Calculated properties

crystal, space group, system, method, remark, result, expt.
VMoN, P31m, -, DFT-PBEsol, -, volume 11.1 Å³ per atom, -
BaCu2InS4, I-42m, -, DFT (r2SCAN), -, volume 22.3 Å³ per atom, -
Pb5Se4Te, R-3m, at 4 GPa, DFT (LDA), -, computed band gap 0.27 eV, -
ZrIr2Ga, I4/mmm, -, DFT-PBEsol, -, density of states within about 0.2 eV of the Fermi level 0.258 states/eV per atom; mean Fermi velocity 8.067 10⁵ m/s; shear modulus (Hill average) 80.65 GPa; Young's modulus (Hill average) 216.7 GPa; elastic constant C11 284.9 GPa; elastic constant C12 207.0 GPa, -
YScAlN3, P3m1, uniaxial strain ε = +1.6% along [1-100], PET-OMAD-S (machine-learned potential), -, volume 11.3 Å³ per atom, -
greenockite (CdS), -, +0.75% [0001]/[1-100] shear strain, WC, -, computed smallest direct gap 1.057 eV, unstrained CdS (P63mc): band gap = 2.4 eV (295 K)
TaCu3, P-6m2, -, WC, -, computed band gap 0.00 eV, -
ordered Sr0.8Ba0.2S, I4/mmm, -, DFT (r2SCAN), -, volume 28.8 Å³ per atom, -
ordered CdSnP1.5Sb0.5, C2, ε_biax = +3% in the (010) plane, HISS, -, computed band gap 0.94 eV, -
Al2Cu, I41/amd, -, DFT (LDA), doubtful: it includes the strain energy of another functional's geometry, energy relative to the I4/mcm structure 80.71 meV/atom, -
WVS3Se, P3m1, ε_biax = +1% in the (0001) plane, PBEsol+DMFT, -, largest lasting moment of a d shell in the paramagnet 0.533 μB; largest instantaneous moment of a d shell 1.828 μB; mass enhancement of the quasiparticles 1.518, -
ordered In0.25Ga0.75P, P3m1, ε_biax = -3.6% in the (10-10) plane, r2SCAN+D3(BJ), -, "energy relative to the unstrained cell 32.98 meV/atom; mean in-plane stress, positive in tension -7.143 GPa", -
ScInSe3, P21/m, -, DFT (r2SCAN), -, volume 28.0 Å³ per atom, -
Pb3SSe2, P-3m1, -, PET-MAD-S 1.6 (machine-learned potential), -, shear modulus (Hill average) 23.85 GPa; Young's modulus (Hill average) 61.79 GPa; elastic constant C11 81.08 GPa; elastic constant C12 29.15 GPa; elastic constant C13 41.02 GPa; elastic constant C33 68.24 GPa, -
RbClF2, C2/m, -, PET-MAD-S 1.6+D3(BJ) (machine-learned potential), -, shear modulus (Hill average) 7.64 GPa; Young's modulus (Hill average) 19.97 GPa; Poisson's ratio (Hill average) 0.306; longitudinal speed of sound in a polycrystal 3.092 km/s; transverse speed of sound in a polycrystal 1.634 km/s; elastic Debye temperature 191.1 K, -
AgBC4N4, P-43m, uniaxial strain ε = -1% along [001], DFT-PBEsol, -, "energy relative to the unstrained cell 0.043 meV/atom; uniaxial stress, positive in tension -0.077 GPa", -
Sc2Se3, Pnma, -, AM05, -, formation energy -1.59 eV per atom, -
BaIr2Ni, R3m, -, MACE-MPA-0 (machine-learned potential), -, shear modulus (Hill average) 31.04 GPa; Young's modulus (Hill average) 83.28 GPa; elastic constant C11 216.2 GPa; elastic constant C12 99.80 GPa; elastic constant C13 25.61 GPa; elastic constant C33 119.0 GPa, -
ordered Li0.5Rb0.5NaS, P4mm, -, DFT (LDA), -, volume 23.2 Å³ per atom, -
NbRh2Pt, P4/mmm, -, PET-MAD-S 1.6 (machine-learned potential), -, bulk modulus 244 GPa, -
K2LiScI2Br4, I4/m, ε_biax = -1.5% in the (110) plane, hybrid DFT (HSE06), -, computed smallest direct gap 4.094 eV, -
wurtzite CdTe, P63mc, +0.75% biaxial strain in the (11-20) plane, DFT (r2SCAN), -, strain normal to the (11-20) plane -0.732 %, -
Pb3MgSe2Te2, R3m, -, mTASK, -, computed smallest direct gap 1.863 eV, -
ZrHf2SSe5, P3m1, "uniaxially strained by -1.5% along [11-20], zero transverse strain", r2SCAN0, -, computed smallest direct gap 2.428 eV, -
ordered GaP0.25As0.25Sb0.5, Pmm2, -, DFT-PBEsol, without LO-TO splitting, highest zone-center phonon frequency 320 cm⁻¹, -
HfPtSSe3, P3m1, pressurized to 1.5 GPa, r2SCAN+rVV10, -, lattice constant a 3.678 Å; lattice constant c 11.28 Å; density 8.078 g/cm³; mean distance to the nearest neighbour 2.539 Å; mean distance from the Pt site to its 6 nearest neighbours 2.499 Å, -
Bi2Sn2O7, C2/m, at 12 GPa, DFT-PBEsol, -, computed smallest direct gap 1.656 eV, -
CrMo2Os6Si3, Immm, -, vdW-DF-cx, doubtful: it includes the strain energy of another functional's geometry, formation energy -0.01 eV per atom, -
FeGa2Te4, P-42m, uniaxial strain ε = -1.2% along [001], DFT (r2SCAN), not the ground state; without LO-TO splitting, highest zone-center phonon frequency 227 cm⁻¹, -
SrCaCuGa, Amm2, -, DFT (LDA), -, formation energy -0.23 eV per atom, -
LiAu2ZnAl, P3m1, same cell size and shape as MgAu2ZnAl, DFT (r2SCAN), -, "density of states within about 0.2 eV of the Fermi level 0.339 states/eV per atom; Drude plasma energy (mean over directions) 7.025 eV; Drude plasma energy (in the basal plane) 6.559 eV; Drude plasma energy (along c) 7.874 eV; resistivity times mean free path, ρλ (mean over directions) 10.26 10⁻¹⁶ Ω m²; resistivity times mean free path, ρλ (in the basal plane) 11.94 10⁻¹⁶ Ω m²", -
WNb2Al, P4/mmm, -, DFT-PBEsol, -, elastic Debye temperature 361.4 K, -